DFT results

compound & system & method & remark & result \\
\hline
methylated amorphous SiO₂ with 2.8 × 10¹⁴ Si-CH₃/cm² and 1.4 × 10¹⁴ OH/cm² (SiOCH model) & reaction HexSH → C6H13S* + H* (by S-H scission, opening one of the surface's Si-O bonds; HexSH = hexanethiol), 1.45 nm² cell, gas at 10 Pa & transition-state theory on ωB97M-V//r2SCAN+rVV10 & r2SCAN+rVV10 missed its lab check on sticking probabilities; one patch of a glass that a learned potential made; the product can fall back, so it assumes a further step that takes 1 s; the slab may have a lower form; with estimated vibrations & common logarithm of the net per-site reaction rate in s⁻¹ at 150 °C, competition from other reactions ignored -26.3; common logarithm of the net per-site reaction rate in s⁻¹ at 250 °C, competition from other reactions ignored -24.1; common logarithm of the net per-site reaction rate in s⁻¹ at 350 °C, competition from other reactions ignored -22.6; common logarithm of the net per-site reaction rate in s⁻¹ at 450 °C, competition from other reactions ignored -21.5 \\
clean W(110) & reaction Hf(MeCp)2Me(OMe) → Hf(MeCp)2(OMe)* + Me* (Hf(MeCp)2Me(OMe) = methoxo(methyl)bis(methylcyclopentadienyl)hafnium) at a full inhibitor layer of bis(dimethylamino)dimethylsilane (bound by SiMe2(NMe2)2 → SiC4H12N* + C2H6N*; 1.3 per nm²), 1.48 nm² cell, gas at 10 Pa & transition-state theory on rev-vdW-DF2//r2SCAN+rVV10 & not checked against measurements; a product has no bond to the surface, and might desorb; an unconfirmed saddle; the inhibitors move aside, over an unknown barrier; the product can fall back, so it assumes a further step that takes 1 s; with estimated vibrations & common logarithm of the net per-site reaction rate in s⁻¹ at 150 °C, competition from other reactions ignored -24.8; common logarithm of the net per-site reaction rate in s⁻¹ at 250 °C, competition from other reactions ignored -23.4; common logarithm of the net per-site reaction rate in s⁻¹ at 350 °C, competition from other reactions ignored -22.4 \\
clean Ru(0001) & reaction Hf(MeCp)2Me(OMe) → C14H19HfO* + H* (by C-H scission; Hf(MeCp)2Me(OMe) = methoxo(methyl)bis(methylcyclopentadienyl)hafnium) at a full inhibitor layer of aniline (bound by aniline → C6H6N* + ½ H2; 1.9 per nm²), 1.57 nm² cell, gas at 10 Pa & transition-state theory on r2SCAN+rVV10 & not checked against measurements; assumes that the H is carried off; with estimated vibrations & common logarithm of the net per-site reaction rate in s⁻¹ at 150 °C, competition from other reactions ignored 3.9; common logarithm of the net per-site reaction rate in s⁻¹ at 250 °C, competition from other reactions ignored 2.6; common logarithm of the net per-site reaction rate in s⁻¹ at 350 °C, competition from other reactions ignored 1.5 \\
NH₂/NH-terminated amorphous Si₃N₄ (4.3 NH₂/nm², 4.3 NH/nm²) & reaction Mo(PhEt)2 → Mo(PhEt)* + PhEt (Mo(PhEt)2 = bis(ethylbenzene)molybdenum) at a full inhibitor layer of acetic acid (bound by AcOH + NH2* → C2H3O2* + NH3; 4.3 per nm²), less one molecule per cell,, 1.16 nm² cell, gas at 10 Pa & transition-state theory on optB88-vdW//r2SCAN+rVV10 & not checked against measurements; from a constrained structure, not a true saddle; its edge-sharing tetrahedra may be unusually reactive; one patch of a glass that a learned potential made; other bonds change too; the slab has a lower form; the true top may be higher; with estimated vibrations & common logarithm of the net per-site reaction rate in s⁻¹ at 150 °C, competition from other reactions ignored -12.9; common logarithm of the net per-site reaction rate in s⁻¹ at 250 °C, competition from other reactions ignored -10.7; common logarithm of the net per-site reaction rate in s⁻¹ at 350 °C, competition from other reactions ignored -9.5 \\
a-Al₂O₃ with a surface OH coverage of 7.2 per nm² & reaction O-H* + Ru(tmm)(CO)3 → O-Ru(CO)3(tmm·H)* (Ru(tmm)(CO)3 = tricarbonyl(trimethylenemethane)ruthenium) at a full inhibitor layer of butylphosphonic acid (bound by BuPO3H2 + OH* → PC4H10O3* + H2O; 5.4 per nm²), less one molecule per cell,, 1.11 nm² cell, gas at 10 Pa & transition-state theory on optB88-vdW//r2SCAN+rVV10 & not checked against measurements; from a constrained structure, not a true saddle; one patch of a glass that a learned potential made; the final products' energy is unknown; the reference layer relaxed to a lower form; the slab has a lower form; with estimated vibrations & common logarithm of the net per-site reaction rate in s⁻¹ at 150 °C, competition from other reactions ignored -83.4; common logarithm of the net per-site reaction rate in s⁻¹ at 250 °C, competition from other reactions ignored -67.8; common logarithm of the net per-site reaction rate in s⁻¹ at 350 °C, competition from other reactions ignored -57.2 \\
clean Mo(110) & reaction [C5H14NSi]* + HfCl4 → Cl* + [C5H14NSi]HfCl3* at a full inhibitor layer of (dimethylamino)trimethylsilane (bound by SiMe3(NMe2) → SiC5H14N* + ½ H2; 2.0 per nm²), 1.54 nm² cell, gas at 10 Pa & transition-state theory on rev-vdW-DF2//r2SCAN+rVV10 & not checked against measurements; the product can fall back, so it assumes a further step that takes 1 s; with estimated vibrations & common logarithm of the net per-site reaction rate in s⁻¹ at 150 °C, competition from other reactions ignored -15.6; common logarithm of the net per-site reaction rate in s⁻¹ at 250 °C, competition from other reactions ignored -15.2; common logarithm of the net per-site reaction rate in s⁻¹ at 350 °C, competition from other reactions ignored -14.8 \\
a-HfO₂ with a surface OH coverage of 6.7 per nm² & reaction AsH3 → AsH2* + H*, 1.19 nm² cell, gas at 10 Pa & transition-state theory on HSE06-D3(BJ)//r2SCAN+rVV10 & r2SCAN+rVV10 missed its lab check on sticking probabilities; one patch of a glass that a learned potential made; the product can fall back, so it assumes a further step that takes 1 s; with estimated vibrations & common logarithm of the net per-site reaction rate in s⁻¹ at 150 °C, competition from other reactions ignored -27.3; common logarithm of the net per-site reaction rate in s⁻¹ at 250 °C, competition from other reactions ignored -24.4; common logarithm of the net per-site reaction rate in s⁻¹ at 350 °C, competition from other reactions ignored -22.3; common logarithm of the net per-site reaction rate in s⁻¹ at 450 °C, competition from other reactions ignored -20.9 \\